First-principles data

Compound, Space group, System, experiment, Functional, Result
La2O2Te, No. 139, "gap: HSE06, wavelength: 589, thickness: 500", -, "an independent-particle absorption spectrum (r²SCAN, shifted to HSE06's gap)", theoretical absorption onset relative to the band gap 0.29 eV; real part of the complex refractive index at 589 nm 2.61; birefringence at 589 nm 0.201
CaB2C6, No. 42, "gap: HSE06, wavelength: 589, thickness: 500", -, "an independent-particle absorption spectrum (r²SCAN, shifted to HSE06's gap)", theoretical absorption onset relative to the band gap 0.00 eV; real part of the complex refractive index at 589 nm 3.13; birefringence at 589 nm 1.882
Li4P2O7, No. 2, "gap: G0W0, wavelength: 150, thickness: 500", -, "an independent-particle absorption spectrum (r²SCAN, shifted to G0W0's gap)", theoretical absorption onset relative to the band gap 0.76 eV; real part of the complex refractive index at 150 nm 1.61; birefringence at 150 nm 0.014
breyite (CaSiO3), No. 2, "gap: HSE06, wavelength: 589, thickness: 500", "refractive index = 1.63 (wollastonite, at 589 nm, single value), size of the birefringence = 0.014 (wollastonite, single crystal, at 589 nm)", "an independent-particle absorption spectrum (r²SCAN, shifted to HSE06's gap)", theoretical absorption onset relative to the band gap 0.59 eV; real part of the complex refractive index at 589 nm 1.67; birefringence at 589 nm 0.007